Within DFT-HSE06, a (10-10)-oriented surface of Sr<sub>2</sub>PtIn<sub>6</sub> intermetallic in P-3m1, No. 164 (11.4 Å thick layer) is found to have a theoretical band gap of 0.0 eV.
Within DFT-HSE06, a (010)-oriented surface of ordered Rb<sub>0.5</sub>K<sub>0.5</sub>C in Pnma, No. 62 (11.4 Å thick layer) is found to have a theoretical smallest valence-to-conduction band gap at the same k-point of 3.583 eV.
A (001)-oriented surface of calcium silver phosphide (CaAg<sub>4</sub>P<sub>2</sub>) in P4<sub>2</sub>/mnm, No. 136 (10.2 Å thick layer) was studied in optB88-vdW, where its mean density of states in a window of roughly ±0.2 eV centred on E<sub>F</sub> equals 0.178 states/eV per atom.
A 2D form of VSb<sub>3</sub>Se<sub>8</sub> in R-3m, No. 166 (2 monolayers) was studied in HSE06+D3(BJ), where its E<sub>vac</sub> − E<sub>F</sub> equals 5.6 eV.